First-principles data

1. hydrogen interstitial (H_i) in a-InGaZnO₄ quenched at a rate of 270 K/ps, charge state +1, OH group bound to Ga (1.93 Å) and In (2.35 Å) through O, H···O distance to the next O 2.48 Å: DFT-r2SCAN (remark: a learned potential made the glass; this method's wavenumbers just missed their lab check) harmonic wavenumber of the O–H stretching mode 3591 1/cm, interatomic distance of the O–H bond 0.975 Å, q_Bader(H) 0.58 e
2. low quartz (SiO₂), Sb dopant on a Si site, charge 0, spin 1/2, about C1 symmetry, nucleus: Si with 4 O at 1.60 to 1.63 Å, 3.08 Å from the atom with the most spin: DD-PBE0 on HSE06 geometries (remark: the isotropic part lacks core polarization) isotropic hyperfine constant a(²⁹Si) 12.1 MHz, axial spin-dipolar term b of the ²⁹Si A-tensor (A∥ = a_iso + 2b) -0.59 MHz
3. bare (0001) face of ruthenium, reaction C4H10O3P* + H2 → BuPO3H2 + H* at a full inhibitor layer of butylphosphonic acid (bound by BuPO3H2 → PC4H10O3* + ½ H2; 5.7 per nm²), supercell area of 1.57 nm²: RPBE//r2SCAN+rVV10 (remark: r2SCAN+rVV10 missed its lab check on layers' densities and losses; includes a rearrangement of the surface) ΔE‡ (from the adsorbed state) 1.71 eV
4. amorphous HfO₂ with 6.7 OH/nm², reaction OH* + Si(nBu)(OH)3 → C4H11O3Si* + H2O (Si(nBu)(OH)3 = butyltrihydroxysilane), supercell area of 1.19 nm²: ωB97M-V//r2SCAN+rVV10 (remark: r2SCAN+rVV10 missed its lab check on barriers; a lower path may exist; one patch of a glass that a learned potential made) ΔE‡ (from the adsorbed state) 0.49 eV, apparent barrier (transition state vs. separated reactants) -1.47 eV